At the HSE06 on r2SCAN geometries level, an O atom (bonded to 3 Ga; 1.65 Å from the defect) at interstitial H (charge -1; as a hydroxyl; nearest metals Ga at 2.2 Å, Ga at 2.2 Å, Zn at 2.4 Å, Ga at 2.9 Å and Ga at 3.1 Å) in Ga-Zn-O in the amorphous phase (Ga:Zn at. ratio 2:1) (remark: such values missed their lab check; a learned potential made the glass; metals trap two of the electrons) shows a C_Q(¹⁷O) of 4.54 MHz.
At the HSE06 on r2SCAN geometries level, an O atom (bonded to 3 Ga; 3.03 Å from the defect) at an O vacancy (charge +2; the missing O was bonded to 3 Ga; nearest metals Ga at 2.0 Å, Ga at 2.1 Å, Ga at 2.7 Å, Ga at 2.9 Å and Ga at 3.3 Å) in amorphous Ga-Zn oxide (Ga:Zn = 5:1) (remark: such values missed their lab check; a learned potential made the glass; includes a lasting rearrangement of the glass) shows a C_Q(¹⁷O) of 5.37 MHz.
At the LAK on r2SCAN geometries level, an O atom (bonded to 2 In and 2 Zn; 3.90 Å from the defect) (the lower in coupling of 2 such) at an O vacancy with one H 4.1 Å away (charge -1; as H on metal; the missing O was bonded to 1 In and 3 Zn; the metals nearest to the vacant site are In at 1.4 Å, Zn at 1.8 Å, Zn at 2.1 Å, Zn at 2.7 Å and Zn at 3.3 Å) in amorphous In-Zn oxide (In:Zn = 1:3) (remark: such values missed their lab check; a learned potential made the glass; it may ionize in a larger cell; metals trap two of the electrons, and in HSE06 such forms are almost never as stable as charge +1; the sign means little, as η is near 1) shows a C_Q(¹⁷O) of -2.40 MHz.
At the HSE06 on r2SCAN geometries level, an O atom (bonded to 3 In and 1 Ga; 3.45 Å from the defect) at an O vacancy (charge +2; the missing O was bonded to 1 In, 2 Ga and 1 Zn; nearest metals Zn at 2.4 Å, Ga at 2.5 Å, In at 2.8 Å, Ga at 2.9 Å and Ga at 3.5 Å) in In-Ga-Zn oxide (amorphous, 3:2:1 metal atomic ratio) (remark: such values missed their lab check; a learned potential made the glass) shows a C_Q(¹⁷O) of -3.93 MHz.
At the HSE06 on r2SCAN geometries level, an O atom (bonded to 2 Ga and 2 Zn; 3.76 Å from the defect) at interstitial H (charge +1; as a hydroxyl; nearest metals Ga at 2.2 Å, Zn at 2.4 Å, Zn at 2.4 Å, Zn at 2.5 Å and In at 2.7 Å) in InGaZnO₄ quenched into the amorphous state at 3 K ps⁻¹ (remark: such values missed their lab check; a learned potential made the glass) shows a C_Q(¹⁷O) of 4.07 MHz.
At the r2SCAN with semicore states level, an O atom (bonded to 1 In, 1 Ga and 2 Zn at 1.90 to 2.12 Å) in In-Ga-Zn oxide (amorphous, 2:1:2 metal atomic ratio) (defect-free, quenched sample 6) (remark: such values missed their lab check; a learned potential made the glass) shows a C_Q(¹⁷O) of 2.17 MHz.
At the r2SCAN with semicore states level, an O atom (bonded to 4 Zn at 1.92 to 1.98 Å) in In-Zn-O in the amorphous phase (In:Zn at. ratio 1:2) (defect-free, quenched sample 3) (remark: such values missed their lab check; a learned potential made the glass) shows a C_Q(¹⁷O) of -3.35 MHz.
At the HSE06 on r2SCAN geometries level, an O atom (bonded to 2 In and 2 Zn; 3.27 Å from the defect) at an O vacancy holding two H (charge +2; as one H on metal and a hydroxyl; the missing O was bonded to 4 Zn; nearest metals Zn at 1.9 Å, Zn at 1.9 Å, Zn at 2.0 Å, Zn at 2.0 Å and Ga at 3.6 Å) in In-Ga-Zn oxide (amorphous, 5:1:6 metal atomic ratio) (remark: such values missed their lab check; a learned potential made the glass) shows a C_Q(¹⁷O) of 1.56 MHz.
At the r2SCAN meta-GGA level, an O atom (bonded to 2 Ga and 1 Zn; to 1 In and 2 Ga without the defect; 2.58 Å from the defect) at an O vacancy (charge +2; the missing O was bonded to 2 Ga and 1 Zn; nearest metals Zn at 2.0 Å, Ga at 2.3 Å, Ga at 2.6 Å, In at 3.0 Å and Ga at 3.7 Å) in In-Ga-Zn oxide (amorphous, 1:4:1 metal atomic ratio) (remark: such values missed their lab check; a learned potential made the glass; includes a lasting rearrangement of the glass) shows a C_Q(¹⁷O) of 5.43 MHz and an asymmetry parameter of the nuclear quadrupole interaction of 0.40.
According to LAK on r2SCAN geometries, an O atom (bonded to 1 In and 2 Ga; 2.82 Å from the defect) at an O vacancy holding one H (charge +1; as H on metal; the missing O was bonded to 2 In and 1 Ga; nearest metals Ga at 1.9 Å, In at 2.3 Å, In at 2.6 Å, In at 3.2 Å and In at 3.4 Å) in In-Ga-O in the amorphous phase (In:Ga at. ratio 2:1) (remark: such values missed their lab check; a learned potential made the glass) has a C_Q(¹⁷O) of 4.19 MHz.
According to HSE06 on r2SCAN geometries, an O atom (bonded to 1 In, 1 Ga and 1 Zn; 3.78 Å from the defect) at interstitial H (charge -1; as a hydroxyl; nearest metals Ga at 2.5 Å, In at 2.7 Å, In at 2.8 Å, In at 3.0 Å and Ga at 3.0 Å) in In-Ga-Zn oxide (amorphous, 2:3:1 metal atomic ratio) (remark: such values missed their lab check; a learned potential made the glass; it may ionize in a larger cell; metals trap two of the electrons, and in HSE06 such forms are almost never as stable as charge +1) has a C_Q(¹⁷O) of 5.67 MHz.
At the LAK on r2SCAN geometries level, an O atom (bonded to 2 In and 2 Zn; 3.59 Å from the defect) at interstitial H (charge +1; as a hydroxyl; nearest metals Zn at 2.5 Å, In at 2.6 Å, In at 2.6 Å, In at 2.7 Å and In at 3.1 Å) in amorphous In-Zn oxide (In:Zn = 1:1) (remark: such values missed their lab check; a learned potential made the glass; includes a lasting rearrangement of the glass) shows a C_Q(¹⁷O) of 2.83 MHz.
At the r2SCAN meta-GGA level, an O atom (bonded to 2 In and 2 Ga; 3.08 Å from the defect) at interstitial H (charge -1; as a hydroxyl; nearest metals Ga at 2.5 Å, Ga at 2.6 Å, In at 2.8 Å, In at 3.0 Å and In at 3.1 Å) in In-Ga-O in the amorphous phase (In:Ga at. ratio 1:2) (remark: such values missed their lab check; a learned potential made the glass; metals trap two of the electrons, and in HSE06 such forms are almost never as stable as charge +1; includes a lasting rearrangement of the glass) shows a C_Q(¹⁷O) of 1.72 MHz and an asymmetry parameter of the nuclear quadrupole interaction of 0.75.
At the LAK on r2SCAN geometries level, an O atom (bonded to 1 Ga and 2 Zn; 2.92 Å from the defect) at interstitial H (charge -1; as H on metal; nearest metals Zn at 1.6 Å, Zn at 1.7 Å, Zn at 2.8 Å, Zn at 2.8 Å and Ga at 2.9 Å) in In-Ga-Zn oxide (amorphous, 1:3:6 metal atomic ratio) (remark: such values missed their lab check; a learned potential made the glass; usually not the lowest form at this charge; includes a lasting rearrangement of the glass) shows a C_Q(¹⁷O) of 3.23 MHz.
At the LAK on r2SCAN geometries level, an O atom (bonded to 3 Ga; 3.99 Å from the defect) at an O vacancy (charge +2; the missing O was bonded to 3 Ga; nearest metals Ga at 2.4 Å, Ga at 2.5 Å, Ga at 2.7 Å, Ga at 3.1 Å and Ga at 3.7 Å) in amorphous Ga2O3 (remark: such values missed their lab check; a learned potential made the glass; includes a lasting rearrangement of the glass) shows a C_Q(¹⁷O) of 4.74 MHz.
At the r2SCAN with semicore states level, an O atom (bonded to 1 In and 3 Zn at 1.94 to 2.19 Å) in In-Ga-Zn oxide (amorphous, 2:1:3 metal atomic ratio) (defect-free, quenched sample 3) (remark: such values missed their lab check; a learned potential made the glass) shows a C_Q(¹⁷O) of 1.41 MHz.